Simulation summary

Task: estimate the rev-vdW-DF2 with HSE06 band edges result for substitutional barium on the lead site in B1 PbSe (each chemical potential set to the energy per atom of the pure element) (remark: not checked against measurements).
Answer: formation energy with the Fermi level at midgap -2.99 eV and equilibrium charge state for a mid-gap Fermi level 0.00 e

Q: What does hybrid DFT (HSE06) give for Ir on Mg's site in MgZn7Se8 (space group F-43m) (an ordered alloy, with the pure elements as reservoirs) (remark: a hybrid suits this metal reservoir poorly; not checked against measurements)?
A: The formation energy with the Fermi level at midgap is 4.27 eV, the equilibrium charge state for a mid-gap Fermi level is 0.00 e, the formation energy at the VBM for charge state +2 is 3.26 eV, the formation energy at the VBM for charge state +1 is 3.49 eV, the formation energy at the VBM for charge state 0 is 4.27 eV and the formation energy at the VBM for charge state -1 is 6.63 eV.

Task: estimate the hybrid DFT (HSE06) result for B on Al's site in GaAlSb2 (space group P-4m2) (an ordered alloy, with the pure elements as reservoirs) (remark: not checked against measurements).
Answer: formation energy with the Fermi level at midgap 1.95 eV, equilibrium charge state for a mid-gap Fermi level 0.00 e and formation energy at the VBM for charge state 0 1.95 eV

Task: estimate the hybrid DFT (HSE06) result for Cu on Ga's site in luzonite Ga3AlAs4 (space group P-43m) (an ordered alloy, with the pure elements as reservoirs) (remark: not checked against measurements).
Answer: formation energy with the Fermi level at midgap 1.69 eV, equilibrium charge state for a mid-gap Fermi level -2 e, formation energy at the VBM for charge state 0 2.37 eV, formation energy at the VBM for charge state -1 2.65 eV and formation energy at the VBM for charge state -2 3.37 eV

Task: estimate the hybrid DFT (HSE06) result for vanadium (V, which isn't a vacancy) on Al's site in InAl3P4 (space group P-43m) (an ordered alloy, with the pure elements as reservoirs) (remark: a hybrid suits this metal reservoir poorly; not checked against measurements).
Answer: formation energy with the Fermi level at midgap 0.55 eV, equilibrium charge state for a mid-gap Fermi level 0.00 e, formation energy at the VBM for charge state +1 0.43 eV, formation energy at the VBM for charge state 0 0.55 eV and formation energy at the VBM for charge state -1 2.36 eV

Q: What does hybrid DFT (HSE06) give for substitutional lithium on the scandium site in cubic Sc$_2$O$_3$ (space group Ia$\bar{3}$, #206) (8a site, 6-fold coordinated by O, average neighbour distance 2.12 Å, with elemental reservoirs) (remark: a hybrid suits this metal reservoir poorly; not checked against measurements)?
A: The formation energy with the Fermi level at midgap is 5.94 eV, the equilibrium charge state for a mid-gap Fermi level is -2 e, the formation energy at the VBM for charge state +3 is 6.71 eV, the formation energy at the VBM for charge state +2 is 7.01 eV and the formation energy at the VBM for charge state -2 is 11.65 eV.

Q: What does r2SCAN with HSE06 band edges give for substitutional calcium on the magnesium site in rutile MgF$_2$ (each chemical potential set to the energy per atom of the pure element) (remark: not checked against measurements)?
A: The formation energy with the Fermi level at midgap is -0.43 eV and the equilibrium charge state for a mid-gap Fermi level is 0.00 e.

Q: What does rev-vdW-DF2 with HSE06 band edges give for substitutional lead on the molybdenum site in 2H-MoSe$_2$ (each chemical potential set to the energy per atom of the pure element) (remark: not checked against measurements)?
A: The formation energy with the Fermi level at midgap is 5.03 eV and the equilibrium charge state for a mid-gap Fermi level is -1 e.